DFT results

| Formula | Case | Theory | Remark | E − E(AbA BaC) [meV per unit cell] | Vertical separation between the closest atomic planes of neighboring layers [Å] |
|---|---|---|---|---|---|
| an antiparallel bilayer of MgCl2 on H-MoTe2 in AbA CbA stacking | sites lettered from the bottom, anions in capitals, strained to a common lattice | rev-vdW-DF2 | not checked against measurements; sensitive to the choice of valence shells | 6.38 | 3.447 |